First-principles data

| formula | space group | theory | energy by which the lowest direct gap exceeds the band gap with the DD-r2SCANH functional [eV] |
|---|---|---|---|
| calcium bismuth oxide CaBi₄O₉ | P2/c, #13 | DD-r2SCANH with spin-orbit coupling | 0.21 |
| TiGe₂O₆ | C2/c, #15 | DD-r2SCANH with spin-orbit coupling | 0.08 |
| yttrium zirconium oxide Y₂ZrO₅ | P2₁/c, #14 | DD-r2SCANH with spin-orbit coupling | 0.00 |
| potassium palladium oxide K₂PdO₂ | Immm, #71 | DD-r2SCANH with spin-orbit coupling | 0.21 |
| Cs₂In₂(Te₄O₁₀)(TeO₃)₂ | P-1, #2 | DD-r2SCANH with spin-orbit coupling | 0.07 |
| cesium lithium zinc oxide CsLiZnO₂ | I-4m2, #119 | DD-r2SCANH with spin-orbit coupling | 0.04 |
| cadmium carbodiimide (CdCN₂) | R-3m, #166 | DD-r2SCANH with spin-orbit coupling | 0.00 |
| yttrium titanium tin oxide Y₄Ti₃SnO₁₄ | R-3m, #166 | DD-r2SCANH with spin-orbit coupling | 0.00 |
| CuGa3P2Se2 | P-4m2 | DD-r2SCANH with spin-orbit coupling | 0.00 |
| magnesium zinc oxide Mg₂ZnO₃ | P-3m1, #164 | DD-r2SCANH with spin-orbit coupling | 0.12 |
| ordered Cd₀.₅Zn₀.₅Te | I-42d, #122 | DD-r2SCANH with spin-orbit coupling | 0.00 |
| monazite-type bismuth orthophosphate | - | DD-r2SCANH with spin-orbit coupling | 0.08 |
| In2GeS4 | C2/m | DD-r2SCANH with spin-orbit coupling | 0.58 |
| RuSbS | P21/c | DD-r2SCANH with spin-orbit coupling | 0.13 |
| LaOS | Cmce, #64 | DD-r2SCANH with spin-orbit coupling | 0.58 |
| indium tin bromide InSnBr₃ | R3c, #161 | DD-r2SCANH with spin-orbit coupling | 0.13 |
| tetragonal lanthanum orthovanadate | I4₁/amd, #141 | DD-r2SCANH with spin-orbit coupling | 0.05 |
| ordered CuBSe₁.₅S₀.₅ | C2, #5 | DD-r2SCANH with spin-orbit coupling | 0.00 |
| cesium thallium calcium oxide CsTlCaO₃ | C2/c, #15 | DD-r2SCANH with spin-orbit coupling | 0.00 |
| cadmium tin diphosphide chalcopyrite | - | DD-r2SCANH with spin-orbit coupling | 0.00 |
| scandium molybdenum oxide Sc₂MoO₆ | P4₂/mnm, #136 | DD-r2SCANH with spin-orbit coupling | 0.00 |
| zirconium orthogermanate (ZrGeO₄) | I4₁/amd, #141 | DD-r2SCANH with spin-orbit coupling | 0.00 |
| lanthanum rhodium oxide (LaRhO₃) | Pnma, #62 | DD-r2SCANH with spin-orbit coupling | 0.00 |
| ordered AlSb₀.₅As₀.₅ | P-4m2, #115 | DD-r2SCANH with spin-orbit coupling | 0.00 |